First-principles data

Formula	Space group	Case	Theory	Remark	Result	measured
CaSnBr4	No. 12	neutral Ca vacancy (V_Ca), 36-atom host supercell, chemical potentials taken from the elemental phases	HSE06	doubtful: it includes the strain energy of another functional's geometry	defect formation enthalpy ΔHf 6.16 eV	-
Ag2CuAl4	No. 44	-	r2SCAN+D4	-	electronic density of states near the Fermi level (within about 0.4 eV) 0.317 states/eV per atom	-
Ru2RhAl3	P-3m1	-	PBEsol	-	electronic density of states near the Fermi level (within about 0.2 eV) 0.542 states/eV per atom	-
GeSe2	No. 122	Pd-on-Ge substitution (Pd_Ge), 1/16 substitution	HSE06	-	calculated largest gap near EF 0.872 eV; calculated ε(lowest unoccupied) − ε(highest occupied) 0.827 eV; total spin magnetic moment of the cell 2 μ_B; largest on-site spin moment 0.457 μ_B	undoped GeSe2 (amorphous): optical gap = 2.2 eV (optical absorption)
ZnAl2O4 spinel	-	Be-on-Al substitution (Be_Al), 1/8 substitution	r2SCAN	-	substitution energy E_sub 4.98 eV	-
HfNi3Ge2	No. 194	-	r2SCAN	-	volume per atom 13.3 A^3/atom	-
MnPd6Bi	P4/mmm	-	PBEsol+DMFT	-	maximum dynamically screened moment of a d shell in the paramagnetic state 4.213 μ_B; largest equal-time local magnetic moment of any d shell 4.280 μ_B	-
ZnC4H4O4	No. 5	neutral O vacancy (V_O) (site 2 of 2), 52-atom host supercell, chemical potentials taken from the elemental phases	PBEsol	doubtful: the cell isn't fully relaxed	defect formation enthalpy ΔHf 4.35 eV	-